Simulation summary

Compound	Space group	System	Theory	Result
AlNiPPd4	P4/mmm	neutral vacant nickel site (Va_Ni), 28-site supercell	HSE06	density of states within about 0.4 eV of the Fermi energy 0.178 states/eV per atom
Bi3SeS3	P21/m	(010) surface, 9.6 Å film	mBEEF	E_vac − EF 4.29 eV